Calculated properties

## Al3Sc, (221)-oriented surface, L12 structure, unreconstructed, vicinal to (111), second lowest-energy edge termination in PBEsol at midway chemical potentials, whose least coordinated atom is Al with 7 neighbours, with 0.33 fewer Sc atoms per period than the crystal and its terraces would have
LDA on rescaled PBEsol geometries results
remark: not checked against measurements
work function Φ: 4.29 eV

## zinc-blende SiGe (F-43m), P on Ge's site next to a vacancy of Si, an ordered alloy, charge -1, spin 1, about C3v symmetry, nucleus: P with 3 Si at 2.30 Å, part of the defect, 3.72 Å from the atom with the most spin
PBEsol on HSE06 geometries results
remark: the ground state is unsure
atomic spin population (Voronoi partitioning): 0.014 electrons

## the gas-phase reaction Ru(acac)3 → Ru(acac)2(CH3) + CH3C(O)CHCO, acac: acetylacetonate
optB88-vdW//ωB97M-V results
remark: the same calculation in ωB97M-V missed its lab check on main-group barriers; the saddle lies below the separated products; a bond opens before this saddle, over an unknown barrier
ΔH‡ at 298 K for one step: 192.6 kJ/mol

## SnF4(001), reaction Sn* + F* + Al(CH3)3(g) → Sn(CH3)* + AlF(CH3)2(g) at a top Sn atom (originally bonded to 6 F), 1.65 nm² cell
RPBE//r2SCAN+rVV10 results
remark: not checked against measurements
ligand-uptake reaction energy: -1.84 eV

## gaseous Si(nPr), name: propylsilicon
ωB97X-D3(BJ) results
q_Hirshfeld(Si): 0.11 e
Hirshfeld charge on the propyl ligand: -0.11 e
Hirshfeld ρ_s(Si): 0.87
Hirshfeld spin population on the propyl ligand: 0.13

## SF6 adsorbed on the clean Ta(110) surface, coverage 0.81 per nm², reacted: split into SF (on Ta) and 5 × F (on Ta), 5 S-F bonds opened
r2SCAN+rVV10 results
remark: this method missed its lab check; other products may be lower
energy of reactive adsorption from the gas phase, negative for exothermic adsorption: -16.81 eV

## clean Si(001)-2x1, P top layer, neutral Ge atom on Si's site, 2.36 nm² simulation cell
r2SCAN+rVV10 results
remark: this method missed its lab check
energy of the atom in the second layer relative to the ninth layer: 0.03 eV
ΔE(9→3) between dimer rows, negative when favorable: -0.07 eV
segregation energy to the 3rd atomic layer from the 9th, under a dimer row (negative = energetically favored): 0.07 eV
E(layer 4, between dimer rows) − E(layer 9): -0.06 eV
energy change on moving the atom from the ninth to the fourth layer, beneath a dimer row: 0.05 eV
E_seg, 9th → 6th layer (negative if favorable): 0.00 eV

## amorphous HfO2 surface with an OH density of 6.7 nm⁻², reaction O-H* + Hf(NMe2)4 → O-Hf(NMe2)3* + HNMe2 (Hf(NMe2)4 = tetrakis(dimethylamido)hafnium) at a full inhibitor layer of butanethiol (bound by BuSH + OH* → C4H9S* + H2O; 3.3 per nm²), cell footprint 1.19 nm², gas pressure set to 10 Pa
transition-state theory on r2SCAN+rVV10 results
remark: not checked against measurements; no saddle was found; one patch of a glass that a learned potential made; the products lie above the transition state; with estimated vibrations
log10(r_net / s⁻¹) per site at 150 °C, competing reactions neglected: -0.2
log10(r_net / s⁻¹) per site at 250 °C, competing reactions neglected: -1.6
log10(r_net / s⁻¹) per site at 350 °C, competing reactions neglected: -2.5

## NiSi(010) (clean surface, Pnma indexing, b = shortest axis), surface Ni atom (bonded to 5 Si, and to Ni of the adsorbate; 0.1 Å below the adsorbate-free surface's top heavy atom) beside reacted Ni(CO)4 (split into C3NiO3 (on Ni and Si) and CO (on Ni)), θ = 0.89 nm⁻²
RPBE ΔSCF on r2SCAN+rVV10 geometries results
remark: its lab check passed, but had no case like this; the thin slab distorts; the surface is metastable, as it has a lower form; other products may be lower
Ni 2p3/2 binding energy shift relative to the substrate peak: -0.71 eV

## reaction MoCl2* + H* → MoCl* + HCl* on Si-terminated Mo3Si(110)
harmonic transition-state theory on optB88-vdW//rev-vdW-DF2 results
remark: the same calculation in rev-vdW-DF2 missed its lab check on barriers
log10 k_fwd (s⁻¹ per site, unit coverages) at 200 °C: 3.0
log10 k_fwd (s⁻¹ per site, unit coverages) at 300 °C: 5.0
log10 k_fwd (s⁻¹ per site, unit coverages) at 400 °C: 6.4
log10(k_rev/s⁻¹) at 300 °C, per site at unit coverages: 12.1

## argutite (GeO2), Br atom occupying an O lattice site
DD-RSH-CAM results
shortest Br–Ge bond length, q = +1: 2.23 Å
off-center displacement of Br (charge state +1): 0.25 Å

## Ga-doped polar orthorhombic ZrO2 (Pca2₁) with Ga on 6.25% of cation sites and charge-compensating vacancies on 1.56% of O sites, biaxially strained (+2%) (111) film, one Zr30Ga2O63 special quasi-random supercell, monodomain state, direction 1 the long axis and direction 3 the polar axis, with P measured from fluorite
r2SCAN+rVV10 results
remark: not checked against measurements
elastic modulus C44: 67 GPa
elastic modulus C55: 28 GPa
elastic modulus C66: 80 GPa

## Ge-O bond-breaking step in wet etching of GeO2 (modeled by the GeCl3-OGeH3 cluster) by liquid water, associative pathway in pure water, 3 extra explicit H2O
ωB97M-V/C-PCM//B3LYP-D4 results
remark: this method missed its lab check; the vibrations don't confirm a saddle
effective activation Gibbs energy at 25 °C (maximum rise above the lowest preceding minimum, reactants included): 38.8 kJ/mol
decadic logarithm of the Eyring–Polanyi rate per bond in s⁻¹ at 25 °C in neat water: 6.0

## gaseous W(OH)2, name: dihydroxotungsten
PBE0-D3(BJ)//ωB97X-D3(BJ) results
remark: the singlet is spin-contaminated, so the true gap is probably about twice this; a ground state's spin is unsure
singlet energy relative to the triplet (without ZPE): 0.25 eV

## atomic F adsorbed on amorphous SiO2 with 4.1 Si-CH3 per nm², coverage 0.69 per nm², reacted: on 1 Si, CH3 came loose from the slab, and in the surface 1 Si-C bond opened
HSE06-D3//r2SCAN+rVV10 results
remark: not checked against measurements; one small patch, and a learned potential made the glass; other products may be lower
energy of reactive adsorption from the gas phase, negative for exothermic adsorption: -3.01 eV

## hydroxylated m-ZrO2(-111) slab carrying 4.5 bridging OH per nm², reaction [C5H13O2Si]* + Ru(tmm)(CO)3 → [C5H13O2Si]Ru(tmm)(CO)2* + CO (Ru(tmm)(CO)3 = tricarbonyl(trimethylenemethane)ruthenium) at a full inhibitor layer of trimethoxy(propyl)silane (bound by Si(nPr)(OMe)3 + H* → SiC5H13O2* + CH4O; 2.3 per nm²), less one molecule per cell,, 1.33 nm² periodic slab model
ωB97M-V//r2SCAN+rVV10 results
remark: not checked against measurements; from a constrained structure, not a true saddle
TS energy relative to separated reactants: 2.27 eV
energy barrier with respect to the adsorbed state: 3.48 eV

## cleavage of adsorbed TiHNF into adsorbed TiHF and one N adatom on the (N,Ti)-terminated (100) face of TiN
rev-vdW-DF2 results
remark: this method missed its lab check
E_a from the adsorbed reactant: 2.94 eV

## CoH(PF2)(PF3)2(a) → CoH(PF3)2(a) + PF2(a), CoAl(110), Al/Co termination
optB88-vdW//rev-vdW-DF2 results
remark: the same calculation in rev-vdW-DF2 missed its lab check; the program warned about an electronic state
E_a from the adsorbed reactant: 0.68 eV

## amorphous ternary oxide containing indium and gallium in a mole ratio of 1 to 2, O atom (neighbours Ga at 1.82 Å (which has 4 O), In at 2.13 Å (5 O), In at 2.15 Å (6 O)), pristine structure from quench run 2
LAK ΔSCF on r2SCAN geometries results
remark: not checked against measurements; a learned potential made the glass
O 1s chemical shift in binding energy, referenced to the average of all O sites in the defect-free film: -0.17 eV

## B-doped wurtzite Al0.75Sc0.25N with B on 8.33% of cation sites, (0001) film, in-plane biaxial strain +2%, a single quasi-random Al32Sc12B4N48 configuration
DFT-PBEsol results
remark: not checked against measurements
v_L along c at constant D: 8.66 km s⁻¹

## rock salt GaN with Hf on 18.8% of the cation sites and compensating vacancies on 6.25% of the cation sites, stress-free, one quasi-random Ga36Hf9N48 cell
HSE06 on r2SCAN+rVV10 geometries results
remark: not checked against measurements
valence band top measured from that of the wurtzite phase, using anion alignment: -0.86 eV
CBM offset from the wurtzite phase with alignment at the anions: -0.01 eV

## aqueous cleavage of the Si-O bond of Si(OH)3-OAs(OH)2 (a cluster model of arsenic-doped oxide) by HF with H3O⁺, 3 additional explicit water molecules, 1 M preassociated etchant, associative pathway
ωB97M-V/SMD//B3LYP-D4 results
remark: this method missed its lab check
Gibbs free energy change at 25 °C on going from the separated reactants to transition state 4 (breaking of the Si-O bond): 21.0 kJ/mol
Gibbs free energy of the product complex relative to the separated reactants at 25 °C: -8.0 kJ/mol

## diamond cubic Si (Fd-3m), interstitial Y, charge 0, spin 3/2, about Td symmetry, nucleus: Si with 4 Si at 2.33 to 2.35 Å, 4.56 Å from the atom with the most spin, mean of 12 alike
PBEsol on HSE06 geometries results
remark: the ground state is unsure; probably depends on the cell's size; the isotropic part lacks core polarization
isotropic part of the ²⁹Si hyperfine tensor: -8.85 MHz
A_dip(²⁹Si) (A∥ = A_iso + 2A_dip): 0.05 MHz

## W5/Cu(100), prior to any reaction with the substrate
RPBE results
remark: the same calculation in r2SCAN+rVV10 missed its lab check; rests on an intact structure that is metastable against reacting with the surface
energy of the heaped or upright form less the flat-lying form: -1.17 eV

## perovskite modification of PbTiO3, (001) film at 0% biaxial strain, space group Amm2
r2SCAN+rVV10 results
remark: not checked against measurements
average distance from Pb to its bonded neighbors: 2.698 Å
minimum first-shell bond length R_min of Pb: 2.436 Å
effective coordination number (ECoN) of Pb: 9.6
maximum displacement d_max of Pb from its ideal site: 0.36 Å
average distance from Ti to its bonded neighbors: 1.933 Å
minimum first-shell bond length R_min of Ti: 1.841 Å

## polar dissociation of an isolated POCl3 molecule to PCl3⁺ and O⁻ by electron impact
r2SCAN-D4//ωB97X-D3(BJ) results
remark: not checked against measurements
thermodynamic energy threshold E_thr at 0 K: 13.37 eV

## H2O on the Al-terminated (100) surface of RuAl
rev-vdW-DF2 results
d(O_ads–Al_surf), shortest: 2.06 Å
length of the O–H bond in the adsorbed state: 0.98 Å

## 6-cation-layer free-standing (0001) slab of hexagonal wurtzite ZnO (P63mc), 2×2 supercell, 2 Cl⁻ adsorbed on the positive surface and as many H⁺ on the negative surface per 36 Å² cell
one-shot HSE06 on r2SCAN+rVV10 orbitals and geometries results
remark: this method missed its lab check; sensitive to the arrangement of H; the k-mesh can miss a band edge
ionization energy from the bulk VBM at the positive polar surface: 8.34 eV
IP (bulk VBM, P⁻ surface): 5.91 eV

## CH3CH2C(O)CHCHCHCH adsorbed on Ru(0001)
rev-vdW-DF2 results
d(C_ads–Ru_surf), shortest: 2.06 Å
d(H_ads–Ru_surf), shortest: 1.96 Å
d(O_ads–Ru_surf), shortest: 2.07 Å
longest intra-adsorbate C-C bond length: 1.53 Å
length of the C–H bond in the adsorbed state: 1.15 Å
length of the C–O bond in the adsorbed state: 1.31 Å

## amorphous InGaZnO_x (In/Ga/Zn molar ratio 1/2/1), Ga atom (neighbours O at 1.82, 1.87 and 1.89 Å; H at 1.58 Å; nearest metal Zn at 2.86 Å; 1.58 Å from the defect) at an O vacancy holding one H (charge 0; as H on metal; the missing O was bonded to 2 Ga and 1 Zn; nearest metals Ga at 1.6 Å, Zn at 2.1 Å, Ga at 2.3 Å, Ga at 3.1 Å and Zn at 3.1 Å)
LAK on r2SCAN geometries results
remark: not checked against measurements; a learned potential made the glass; the isotropic part lacks core polarization; this form is never the stable one in HSE06
A_iso(⁶⁹Ga): 59.5 MHz
smallest-magnitude ⁶⁹Ga A-tensor principal value: 53.2 MHz
principal ⁶⁹Ga hyperfine coupling constant of intermediate magnitude: 53.6 MHz
⁶⁹Ga HFC tensor principal value of greatest magnitude: 71.8 MHz

## amorphous In-Ga oxide (In:Ga = 1:1), O atom (bonded to 2 In and 1 Ga; 2.80 Å from the defect) at an O vacancy holding one H (charge -1; as H on metal; the missing O was bonded to 1 In and 2 Ga; nearest metals Ga at 1.9 Å, Ga at 2.1 Å, In at 2.2 Å, In at 3.5 Å and Ga at 3.7 Å)
HSE06 on r2SCAN geometries results
remark: such values missed their lab check; a learned potential made the glass; metals trap two of the electrons, and in HSE06 such forms are almost never as stable as charge +1
electric quadrupole coupling constant C_Q of the O-17 nucleus: 5.57 MHz

## gas-phase ion-pair formation e⁻ + BH(NEtMe) → B(NEtMe)⁺ + H⁻ + e⁻
ωB97M-V//ωB97X-D3(BJ) results
remark: not checked against measurements
thermodynamic energy threshold E_thr at 0 K: 10.20 eV